Q: What does rev-vdW-DF2 on r2SCAN+rVV10 geometries give for the reaction Si-N + CH3OH → Si-OCH3 + H-N of one molecule with one Si-N bond in a-SiBCN containing 8 at.% H (Si₂₈B₂₄N₅₄C₈H₁₀ cell) (at one 1.78 Å bond picked as typical, with the attacked Si bonded to 4 N, and the leaving N to 3 Si at angles of 111° and 122° to the bond) (remark: barely checked against measurements; the glass is a bond-switching model; other bonds change too; this glass's gap and easiest reactions may be those of defects; probably about 0.2 eV too low, to judge by coupled cluster on molecules)?
A: The transition-state energy (relative to the free gas and the empty glass) is 2.27 eV and the activation barrier (from the molecule's lowest state beside the bond) is 0.86 eV.

Task: estimate the r2SCAN+rVV10 result for the reaction Sn-O + NH3 → Sn-NH2 + H-O of one molecule with one Sn-O bond in ZnSnO₃ in non-crystalline form (at one 2.04 Å bond picked as typical, with the attacked Sn bonded to 6 O, and the leaving O to 2 Sn and 1 Zn at angles of 127° and 128° to the bond) (remark: barely checked against measurements; a learned potential made the glass; other bonds change too; probably about 0.2 eV too low, to judge by coupled cluster on molecules; the search is unsure in glasses with a metal; includes a lasting rearrangement of the glass; a higher saddle may lie on the way).
Answer: transition-state energy (relative to the free gas and the empty glass) 2.34 eV

Task: estimate the r2SCAN+rVV10 result for the reaction O-W(NtBu)2(NMe2)* + O3 → O-W(NtBu)2(NMeCH2-OOOH)* (oxidant's insertion; following O-H* + W(NtBu)2(NMe2)2 → O-W(NtBu)2(NMe2)* + HNMe2; the grafted W is bonded to one O of the surface) on α-cristobalite SiO₂(101) with single silanols (one OH per surface Si) at 4.9 per nm² (1.63 nm² cell) (remark: not checked against measurements; a higher saddle may lie on the way; a lower path may exist; one determinant describes ozone poorly).
Answer: transition-state energy (relative to the separated reactants) -0.30 eV and reverse barrier 1.75 eV

Task: estimate the rev-vdW-DF2 on r2SCAN+rVV10 geometries result for the reaction P=O + HCl → P(Cl)-OH of one molecule with one P=O bond in Si₃₂P₄O₇₄ model of phosphosilicate glass with one phosphorus atom per eight silicon atoms (at one 1.45 Å bond picked for a low transition state, with the attacked P bonded to 4 O, and the double bond's O to 1 P) (remark: barely checked against measurements; the glass is a bond-switching model; probably about 0.2 eV too low, to judge by coupled cluster on molecules; the highest of 2 saddles).
Answer: transition-state energy (relative to the free gas and the empty glass) 0.69 eV and activation barrier (from the molecule's lowest state beside the bond) 0.94 eV

Q: What does PBE0-D3(BJ) on r2SCAN+rVV10 geometries give for the reaction Si-CH3 + CH3OH → Si-OCH3 + CH4 of one molecule with one Si-CH3 bond in Si₂₂C₂₂O₃₃H₆₆ model of organosilicate glass (SiCOH) with a methyl-to-silicon ratio of 1 (at one 1.84 Å bond picked as typical, with the attacked Si bonded to 3 O and 1 C, and the leaving C to 3 H and 1 Si at angles of 110°, 111° and 112° to the bond) (remark: barely checked against measurements; the glass is a bond-switching model; probably about 0.2 eV too low, to judge by coupled cluster on molecules)?
A: The transition-state energy (relative to the free gas and the empty glass) is 1.93 eV and the activation barrier (from the molecule's lowest state beside the bond) is 1.96 eV.

Task: estimate the r2SCAN+rVV10 result for the reaction Si-O + H2S → Si-SH + H-O of one molecule with one Si-O bond in borophosphosilicate glass (BPSG) with 3 B and 2 P atoms per 14 Si atoms (Si₂₈B₆P₄O₇₅ cell) (at one 1.62 Å bond picked for a low transition state, with the attacked Si bonded to 4 O, and the leaving O to 2 Si at an angle of 144° to the bond) (remark: barely checked against measurements; the glass is a bond-switching model; probably about 0.2 eV too low, to judge by coupled cluster on molecules).
Answer: transition-state energy (relative to the free gas and the empty glass) 1.14 eV and activation barrier (from the molecule's lowest state beside the bond) 1.46 eV

Task: estimate the rev-vdW-DF2 on r2SCAN+rVV10 geometries result for the reaction Si-O + HBr → Si-Br + H-O of one molecule with one Si-O bond in amorphous Si-O-C network in which 9% of the atoms are C and none are H (model stoichiometry Si₄₂C₁₀O₆₄) (at one 1.68 Å bond picked for a low transition state, with the attacked Si bonded to 3 O and 1 C, and the leaving O to 2 Si at an angle of 125° to the bond) (remark: barely checked against measurements; the glass is a bond-switching model; probably about 0.2 eV too low, to judge by coupled cluster on molecules).
Answer: transition-state energy (relative to the free gas and the empty glass) 0.18 eV and activation barrier (from the molecule's lowest state beside the bond) 0.68 eV

Q: What does PBE0-D3(BJ) on r2SCAN+rVV10 geometries give for the reaction Nb-O + CH3OH → Nb-OCH3 + H-O of one molecule with one Nb-O bond in Nb₂O₅ in non-crystalline form (at one 2.05 Å bond picked for a low transition state, with the attacked Nb bonded to 6 O, and the leaving O to 2 Nb at an angle of 135° to the bond) (remark: barely checked against measurements; a learned potential made the glass; probably about 0.2 eV too low, to judge by coupled cluster on molecules; the search is unsure in glasses with a metal; the attacked bond doesn't fully break)?
A: The transition-state energy (relative to the free gas and the empty glass) is 0.22 eV and the activation barrier (from the molecule's lowest state beside the bond) is 1.03 eV.

Q: What does r2SCAN on r2SCAN+rVV10 geometries give for the reaction Sn-O + NH3 → Sn-NH2 + H-O of one molecule with one Sn-O bond in SnO₂ in non-crystalline form (at one 2.12 Å bond picked as typical, with the attacked Sn bonded to 6 O, and the leaving O to 4 Sn at angles of 95°, 100° and 117° to the bond) (remark: barely checked against measurements; a learned potential made the glass; other bonds change too; probably about 0.2 eV too low, to judge by coupled cluster on molecules; the search is unsure in glasses with a metal)?
A: The transition-state energy (relative to the free gas and the empty glass) is 2.96 eV.

Task: estimate the r2SCAN+rVV10 result for the reaction Si-OH + CH3OH → Si-OCH3 + H2O of one molecule with one Si-OH bond in OH-containing amorphous SiO₂ (OH/Si molar ratio 1/6, cell composition Si₃₆O₇₅H₆) (at one 1.61 Å bond picked as typical, with the attacked Si bonded to 4 O, and the leaving O to 1 H and 1 Si at an angle of 123° to the bond) (remark: barely checked against measurements; the glass is a bond-switching model; probably about 0.2 eV too low, to judge by coupled cluster on molecules).
Answer: transition-state energy (relative to the free gas and the empty glass) 0.98 eV

Task: estimate the r2SCAN on r2SCAN+rVV10 geometries result for the reaction Zn-O + CH3OH → Zn-OCH3 + H-O of one molecule with one Zn-O bond in InGaZnO₄ in non-crystalline form (at one 1.97 Å bond picked for a low transition state, with the attacked Zn bonded to 4 O, and the leaving O to 2 Zn and 2 In at angles of 84°, 113° and 166° to the bond) (remark: barely checked against measurements; a learned potential made the glass; other bonds change too; probably about 0.2 eV too low, to judge by coupled cluster on molecules; the search is unsure in glasses with a metal; the highest of 2 saddles; a higher saddle may lie on the way).
Answer: transition-state energy (relative to the free gas and the empty glass) 1.33 eV

Task: estimate the ωB97M-V//r2SCAN+rVV10 result for the reaction O-H* + TiBr4 → O-TiBr3* + HBr (first ligand exchange) on hydroxylated (001) surface of anatase TiO₂, bearing 4.7 terminal OH groups per square nanometre (1.28 nm² cell) (remark: r2SCAN+rVV10 missed its lab check on barriers; a lower path may exist).
Answer: transition-state energy (relative to the separated reactants) -0.11 eV and reverse barrier (from an intermediate) 0.32 eV

Q: What does r2SCAN on r2SCAN+rVV10 geometries give for the reaction Si-O + CH3OH → Si-OCH3 + H-O of one molecule with one Si-O bond in amorphous organosilicate dielectric (SiCOH) with a CH₂ bridge fraction of 0.25 (model composition Si₃₂C₁₆O₄₈H₃₂) (at one 1.62 Å bond picked as typical, with the attacked Si bonded to 3 O and 1 C, and the leaving O to 2 Si at an angle of 143° to the bond) (remark: barely checked against measurements; the glass is a bond-switching model; probably about 0.2 eV too low, to judge by coupled cluster on molecules; a higher saddle may lie on the way)?
A: The transition-state energy (relative to the free gas and the empty glass) is 2.04 eV and the activation barrier (from the molecule's lowest state beside the bond) is 2.35 eV.

Q: What does rev-vdW-DF2 on r2SCAN+rVV10 geometries give for the reaction La-O + H2O → La-OH + H-O of one molecule with one La-O bond in La₂Hf₂O₇ in non-crystalline form (at one 2.42 Å bond picked for a low transition state, with the attacked La bonded to 6 O, and the leaving O to 1 Hf and 2 La at angles of 104° and 131° to the bond) (remark: barely checked against measurements; a learned potential made the glass; other bonds change too; probably about 0.2 eV too low, to judge by coupled cluster on molecules; the search is unsure in glasses with a metal; the attacked bond doesn't fully break; the energy may include a settling of the glass)?
A: The transition-state energy (relative to the free gas and the empty glass) is -0.75 eV.

Task: estimate the r2SCAN+rVV10 result for the reaction Si-C + HBr → Si-Br + H-C of one molecule with one Si-C bond in hydrogenated amorphous silicon carbide (SiC:H) with 42% H (modelled as Si40C44H60) (mean over 3 typical bonds) (remark: barely checked against measurements; the glass is a bond-switching model; probably about 0.2 eV too low, to judge by coupled cluster on molecules; many such bonds gave no path; at some sites a higher saddle may lie on the way).
Answer: transition-state energy (relative to the free gas and the empty glass) 2.53 eV and activation barrier (from the molecule's lowest state beside the bond) 1.04 eV

Q: What does PBE0-D3(BJ) on r2SCAN+rVV10 geometries give for the reaction Ta-N + NH3 → Ta-NH2 + H-N of one molecule with one Ta-N bond in Ta₃N₅ in non-crystalline form (at one 1.97 Å bond picked for a low transition state, with the attacked Ta bonded to 5 N, and the leaving N to 3 Ta at angles of 100° and 135° to the bond) (remark: barely checked against measurements; a learned potential made the glass; other bonds change too; probably about 0.2 eV too low, to judge by coupled cluster on molecules; the search is unsure in glasses with a metal; the attacked bond doesn't fully break)?
A: The transition-state energy (relative to the free gas and the empty glass) is 0.17 eV.

Task: estimate the rev-vdW-DF2 on r2SCAN+rVV10 geometries result for the reaction Hf-O + H2 → Hf-H + H-O of one molecule with one Hf-O bond in HfAl₂O₅ in non-crystalline form (mean over 3 typical bonds) (remark: barely checked against measurements; a learned potential made the glass; probably about 0.2 eV too low, to judge by coupled cluster on molecules; the search is unsure in glasses with a metal; at some sites the attacked bond doesn't fully break).
Answer: transition-state energy (relative to the free gas and the empty glass) 2.49 eV

Task: estimate the r2SCAN+rVV10 result for the reaction Te-O + NH3 → Te-NH2 + H-O of one molecule with one Te-O bond in amorphous TeO2 (at one 2.12 Å bond picked for a low product, with the attacked Te bonded to 4 O, and the leaving O to 2 Te at an angle of 141° to the bond) (remark: barely checked against measurements; a learned potential made the glass; probably about 0.2 eV too low, to judge by coupled cluster on molecules; the highest of 2 saddles).
Answer: transition-state energy (relative to the free gas and the empty glass) 1.22 eV

Task: estimate the HSE06-D3(BJ)//r2SCAN+rVV10 result for the etch step (*N)2(*NH)SiCl + HCl(g) → (*N)(*NH)SiCl2 + *NH (HCl breaking the Si-N back bond (to *N)) on β-Si3N4(0001) with 6.0 NH2 and 6.0 NH per nm² (1.50 nm² cell) (remark: r2SCAN+rVV10 missed its lab check on barriers; a higher saddle may lie on the way; the saddle covers only part of the step).
Answer: transition-state energy (relative to the separated reactants) 2.02 eV and reverse barrier (from an intermediate) 0.17 eV

Q: What does RPBE//r2SCAN+rVV10 give for the reaction NH3(g) → NH2* + H* (dissociative adsorption; NH2 goes to the B atom and H to the N atom) at two bonded surface atoms (bare B and bare N) on clean GaN(101̄0) surface (1.32 nm² cell) (remark: r2SCAN+rVV10 missed its lab check on barriers; a higher saddle may lie on the way)?
A: The transition-state energy (relative to the separated reactants) is 0.64 eV and the reverse barrier is 1.22 eV.

Q: What does r2SCAN on r2SCAN+rVV10 geometries give for the reaction W-O + HF → W-F + H-O of one molecule with one W-O bond in amorphous WO3 (mean over 3 typical bonds) (remark: barely checked against measurements; a learned potential made the glass; its cells are open ones, with large voids; probably about 0.2 eV too low, to judge by coupled cluster on molecules; the search is unsure in glasses with a metal; at some sites the attacked bond doesn't fully break)?
A: The transition-state energy (relative to the free gas and the empty glass) is 0.65 eV.

Q: What does r2SCAN+rVV10 give for the reaction Si-O + NH3 → Si-NH2 + H-O of one molecule with one Si-O bond in a-SiOₓ (x = 1.5, Si₄₄O₆₆ model) (mean over 3 typical bonds) (remark: barely checked against measurements; the glass is a bond-switching model; probably about 0.2 eV too low, to judge by coupled cluster on molecules)?
A: The transition-state energy (relative to the free gas and the empty glass) is 1.84 eV.

Task: estimate the r2SCAN+rVV10 result for the reaction Si-O + CH3OH → Si-OCH3 + H-O of one molecule with one Si-O bond in Si₂N₂O in non-crystalline form (at one 1.64 Å bond picked as typical, with the attacked Si bonded to 1 O and 3 N, and the leaving O to 2 Si at an angle of 114° to the bond) (remark: barely checked against measurements; a learned potential made the glass; probably about 0.2 eV too low, to judge by coupled cluster on molecules; the attacked bond doesn't fully break; a higher saddle may lie on the way).
Answer: transition-state energy (relative to the free gas and the empty glass) 3.27 eV

Q: What does PBE0-D3(BJ) on r2SCAN+rVV10 geometries give for the reaction Si-O + CH3OH → Si-OCH3 + H-O of one molecule with one Si-O bond in porous organosilica glass (SiCOH) with Me/Si = 2/3 (simulation cell: Si₂₇C₁₈O₄₅H₅₄) (at one 1.63 Å bond picked for a low product, with the attacked Si bonded to 3 O and 1 C, and the leaving O to 2 Si at an angle of 138° to the bond) (remark: barely checked against measurements; the glass is a bond-switching model; probably about 0.2 eV too low, to judge by coupled cluster on molecules; the highest of 2 saddles; a higher saddle may lie on the way)?
A: The transition-state energy (relative to the free gas and the empty glass) is 1.20 eV and the activation barrier (from the molecule's lowest state beside the bond) is 1.60 eV.

Q: What does HSE06-D3(BJ)//r2SCAN+rVV10 give for the etch step (*Si)2(*SiBr)SiBr + Cl(g) → (*Si)2SiBrCl + *SiBr• (Cl• breaking the Si-Si dimer bond) on Si(100)-(2×1), with one Br on each dimer atom (1.18 nm² cell) (remark: this method missed its lab check on barriers; a barrierless path may exist; semilocal DFT tends to lower or remove radicals' barriers; without the halogen atom's spin-orbit coupling)?
A: The transition-state energy (relative to the separated reactants) is 0.03 eV.

Task: estimate the PBE0-D3(BJ) on r2SCAN+rVV10 geometries result for the reaction Zr-O + NH3 → Zr-NH2 + H-O of one molecule with one Zr-O bond in Zr₂Al₂O₇ in non-crystalline form (at one 2.17 Å bond picked as typical, with the attacked Zr bonded to 8 O, and the leaving O to 1 Al and 2 Zr at angles of 97° and 112° to the bond) (remark: barely checked against measurements; a learned potential made the glass; other bonds change too; probably about 0.2 eV too low, to judge by coupled cluster on molecules; the search is unsure in glasses with a metal; the attacked bond doesn't fully break).
Answer: transition-state energy (relative to the free gas and the empty glass) 3.69 eV

Task: estimate the rev-vdW-DF2 on r2SCAN+rVV10 geometries result for the reaction Hf-O + NH3 → Hf-NH2 + H-O of one molecule with one Hf-O bond in amorphous Hf2Si2O5N2 (at one 1.89 Å bond picked as typical, with the attacked Hf bonded to 3 O and 2 N, and the leaving O to 1 Si and 1 Hf at an angle of 157° to the bond) (remark: barely checked against measurements; a learned potential made the glass; probably about 0.2 eV too low, to judge by coupled cluster on molecules; the search is unsure in glasses with a metal; the attacked bond doesn't fully break).
Answer: transition-state energy (relative to the free gas and the empty glass) 1.98 eV and activation barrier (from the molecule's lowest state beside the bond) 2.49 eV